When Ni(001) on SrO(001) (rock salt structure) is calculated with r2SCAN+rVV10 with HSE06 band edges, the n-type Schottky barrier height is 1.77 eV.
We ran r2SCAN with HSE06 band edges on YIr on a 3C-SiC(001) substrate (remark: this method failed its lab check) and found that its n-type Schottky barrier height is 0.43 eV and its p-type Schottky barrier height is 1.79 eV.
We ran r2SCAN with HSE06 band edges on Mo₃Os on a Si(111) substrate (remark: this method failed its lab check) and found that its n-type Schottky barrier height is 0.48 eV and its p-type Schottky barrier height is 0.64 eV.
We ran r2SCAN with HSE06 band edges on ErSi on Si(110), with segregated Zn (remark: this method failed its lab check; 4f levels left out) and found that its n-type Schottky barrier height is 0.41 eV and its p-type Schottky barrier height is 0.71 eV.
When Ta₃Au on a N-terminated diamond(111) substrate is calculated with r2SCAN with HSE06 band edges (remark: this method failed its lab check), the n-type Schottky barrier height is 0.51 eV and the p-type Schottky barrier height is 4.79 eV.
When CoSi₂/Si(001) contact with the sevenfold interface structure and S dopant atoms on interfacial Si sites (1.69 x 10^14 cm^-2) is calculated with r²SCAN (remark: another sort of site lies lower; a lone dopant may differ; an idealized interface; this method failed its lab check), the electron injection barrier at the contact is 0.33 eV and the p-type Schottky barrier height is 0.44 eV.
We ran r2SCAN+rVV10 with HSE06 band edges on 1L h-BN supported on Nb(110) and found that its n-type Schottky barrier height is 1.882 eV and its p-type Schottky barrier height is 3.738 eV.
When hexagonal Hf(101̄1) on top of cubic MgAl₂O₄(110) is calculated with r2SCAN+rVV10 with HSE06 band edges (remark: this method failed a lab check: a barrier's change between two metals on one substrate), the n-type Schottky barrier height is 2.32 eV and the p-type Schottky barrier height is 4.95 eV.
We ran r2SCAN with HSE06 band edges on Pt₂Si on a Si(111) substrate, with segregated Mg (remark: this method failed its lab check) and found that its n-type Schottky barrier height is 0.48 eV and its p-type Schottky barrier height is 0.64 eV.
When Hf₅Ge₃ on an AlP(001) substrate is calculated with r2SCAN with HSE06 band edges (remark: this method failed its lab check), the n-type Schottky barrier height is 0.50 eV and the p-type Schottky barrier height is 1.76 eV.
When P4/mmm TiAl(110) on P21/c ZnAs2(100) is calculated with r2SCAN+rVV10 with HSE06 band edges (remark: this method failed a lab check: a barrier's change between two metals on one substrate), the n-type Schottky barrier height is 0.24 eV and the p-type Schottky barrier height is 0.64 eV.
We ran r2SCAN+rVV10 with HSE06 band edges on RuAl(110) on La2SiO5(−101) (X1 oxyorthosilicate structure) and found that its n-type Schottky barrier height is 2.85 eV.
We ran r2SCAN with HSE06 band edges on NbIr₃ on a CdSe(0001̄) substrate (remark: this method failed its lab check) and found that its n-type Schottky barrier height is 0.38 eV and its p-type Schottky barrier height is 1.03 eV.
When hexagonal Mg(0001) on top of cubic BAs(110) is calculated with r2SCAN+rVV10 with HSE06 band edges (remark: this method failed a lab check: a barrier's change between two metals on one substrate), the n-type Schottky barrier height is 1.27 eV and the p-type Schottky barrier height is 0.49 eV.
When cubic TiC(100) on top of hexagonal GaN(101̄0) is calculated with r2SCAN+rVV10 with HSE06 band edges (remark: this method failed a lab check: a barrier's change between two metals on one substrate), the n-type Schottky barrier height is 1.09 eV and the p-type Schottky barrier height is 2.11 eV.
We ran r2SCAN+rVV10 with HSE06 band edges on orthorhombic Cu₂GeTe₃(010) on top of rhombohedral CuAlO₂(011̄2) (remark: this method failed a lab check: a barrier's change between two metals on one substrate) and found that its n-type Schottky barrier height is 1.95 eV and its p-type Schottky barrier height is 1.55 eV.
We ran r2SCAN+rVV10 with HSE06 band edges on α2-Ti₃Al(202̄1) on top of tetragonal ZnGa₂Se₄(100) (remark: this method failed a lab check: a barrier's change between two metals on one substrate) and found that its n-type Schottky barrier height is 0.97 eV and its p-type Schottky barrier height is 1.45 eV.
When LuSi on a Si(001) substrate, with segregated La is calculated with r2SCAN with HSE06 band edges (remark: this method failed its lab check), the n-type Schottky barrier height is 0.26 eV and the p-type Schottky barrier height is 0.86 eV.
We ran r2SCAN with HSE06 band edges on TiB₂ on a Si(110) substrate (remark: this method failed its lab check) and found that its n-type Schottky barrier height is 0.48 eV and its p-type Schottky barrier height is 0.64 eV.
When Imm2 Cu2SnTe3(010) on P4/nmm BaHfN2(001) is calculated with r2SCAN+rVV10 with HSE06 band edges (remark: this method failed a lab check: a barrier's change between two metals on one substrate), the n-type Schottky barrier height is 1.36 eV and the p-type Schottky barrier height is 0.78 eV.
When fcc Co(110) on top of cubic GaSb(110) is calculated with r2SCAN+rVV10 with HSE06 band edges (remark: this method failed a lab check: a barrier's change between two metals on one substrate), the n-type Schottky barrier height is 0.52 eV and the p-type Schottky barrier height is 0.09 eV.
When ZrRu on a Cd₂SeTe(110) substrate is calculated with r2SCAN with HSE06 band edges (remark: this method failed its lab check), the n-type Schottky barrier height is -0.42 eV and the p-type Schottky barrier height is 1.52 eV.
When amorphous Mg₀.₈Ga₀.₂O₁.₁ deposited on 1L WSe₂ is calculated with r2SCAN with hybrid band edges (remark: a learned potential made the glass; this method failed its lab check), the electron barrier height is 1.534 eV and the hole barrier height is 2.04 eV.
When Zr₅Si₃ on a Ge(110) substrate is calculated with r2SCAN with HSE06 band edges, the n-type Schottky barrier height is 0.49 eV and the p-type Schottky barrier height is 0.16 eV.